Simulation summary

Task: estimate the MS1 result for spinel CdAl<sub>2</sub>O<sub>4</sub>.
Answer: theoretical minimum direct band gap 3.209 eV

Task: estimate the GGA-PBEsol result for monoclinic Mn<sub>3</sub>FeB<sub>4</sub> in Pm.
Answer: longitudinal sound speed in the polycrystalline material 8.886 km/s, transverse wave speed c<sub>T</sub> in a polycrystalline solid 5.221 km/s and elastic Debye temperature θ<sub>D</sub> 861.2 K

Q: What does r²SCAN give for Mg2GeO4 in Imma (at 16 GPa)?
A: The lattice constant a is 5.673 angstrom, the length of lattice vector b is 11.48 angstrom, the unit cell dimension c is 8.107 angstrom, the ρ is 4.662 g/cm³, the avg. NN distance r<sub>NN</sub> is 1.825 angstrom and the shortest O nearest-neighbour distance is 1.728 angstrom.
Experimentally, Mg2GeO4 (orthorhombic, Pnma) at ambient pressure has a density of 4.02 g/cm³.

Q: What does GGA-PBEsol give for ScLi2RbP2 in P-3m1 (remark: without LO-TO splitting)?
A: The ω<sub>max</sub>(Γ) is 495 cm^-1.

Task: estimate the MACE-MPA-0 (machine-learned potential) result for tetragonal MgLaGa<sub>2</sub> in P4/mmm.
Answer: volume per atom 23.8 Å³/atom

Task: estimate the r²SCAN result for cubic TiMn<sub>2</sub>Ga in Fm-3m (remark: doubtful).
Answer: magnetic moment per atom 1.20 μB per atom

Task: estimate the r²SCAN result for orthorhombic Bi<sub>3</sub>SbS<sub>4</sub>O<sub>4</sub> in Amm2 (remark: doubtful: the cell and its end members may not have kept one structure).
Answer: BiSO–SbSO mixing energy (I4/mmm endmembers as reference) -7.626 meV atom⁻¹

Q: What does LDA give for monoclinic MgPb<sub>4</sub>S<sub>4</sub>Se in C2/m?
A: The formation energy per atom is -0.74 eV atom⁻¹.

Q: What does PET-OMat-S (machine-learned potential) give for hexagonal Ti<sub>2</sub>NbAlC<sub>2</sub> in P6<sub>3</sub>mc?
A: The volume per atom is 13.1 Å³/atom.

Task: estimate the PET-OMat-S (machine-learned potential) result for PdNi2Ga in P4/mmm (+1.6% biaxial strain in the (110) plane).
Answer: volume per atom 12.9 Å³/atom

Q: What does optB88-vdW give for tetragonal LaZn<sub>3</sub>In in I4mm?
A: The theoretical band gap E<sub>g</sub> is 0.00 eV.

Q: What does optB88-vdW give for tetragonal MgIn<sub>2</sub>Se<sub>4</sub> in I422?
A: The formation energy per atom is -0.51 eV atom⁻¹.

Task: estimate the r2SCAN+D3(BJ) result for LaF2I in R-3m (remark: without LO-TO splitting).
Answer: ω<sub>max</sub>(Γ) 354 cm^-1

Task: estimate the MACE-MPA-0 (machine-learned potential) result for orthorhombic GaB<sub>2</sub>Sb<sub>3</sub> in Imm2.
Answer: formation energy per atom 0.28 eV atom⁻¹

Task: estimate the GGA-PBEsol result for orthorhombic ordered In<sub>0.8</sub>Al<sub>0.2</sub>N in Imm2 (uniaxial strain ε = +2.4% along [010]) (remark: without LO-TO splitting).
Answer: ω<sub>max</sub>(Γ) 651 cm^-1

Q: What does SG4 give for trigonal Hf<sub>2</sub>Mo<sub>3</sub>VC<sub>6</sub> in P3m1?
A: The formation energy per atom is -0.40 eV atom⁻¹.

Task: estimate the optB88-vdW result for monoclinic ordered Zr<sub>0.5</sub>Ti<sub>0.5</sub>Te<sub>2</sub> in P2/m (uniaxial strain ε = -2% along [001]).
Answer: volume per atom 28.8 Å³/atom

Q: What does r²SCAN give for rhombohedral AgGaSe<sub>2</sub> in R-3m (using the AgAlSe<sub>2</sub> cell parameters)?
A: The theoretical minimum direct band gap is 0.718 eV.
As measured, unstrained AgGaSe2 (I-42d) has a band gap of 1.8 eV.

Task: estimate the SG4 result for CaScSe2 in P4/mmm.
Answer: formation energy per atom -1.74 eV atom⁻¹

Task: estimate the r²SCAN result for La2Zn2AlGa in Cm.
Answer: average distance from Al to its 3 nearest neighbors 2.660 angstrom and average distance from Ga to its 3 nearest neighbors 2.670 angstrom

Task: estimate the r2SCAN+D3(BJ) result for stibnite Sb2S3 in Pnma (+2% uniaxial strain along [001]).
Answer: lowest zone-centre optic mode frequency (negative when imaginary) 23.96 cm^-1

Task: estimate the GGA-PBEsol result for InGa3P2Sb2 in C2.
Answer: bulk modulus K 62 GPa

Q: What does LDA give for hexagonal LiIBr2 in P6_3/mmc, no. 194 (-2% uniaxial strain along [1-100])?
A: The theoretical band gap E<sub>g</sub> is 0.43 eV.

Task: estimate the GGA-PBEsol result for rhombohedral Sc<sub>2</sub>InAlN<sub>4</sub> in R-3m.
Answer: CBM effective mass 0.51 m_e